DFT results

* Ti2NbTe2 in I4/mmm, on the lattice of Hf2NbTe2: rVV10 frequency of the lowest Γ-point optical mode (negative values denote imaginary frequencies) 38.60 1/cm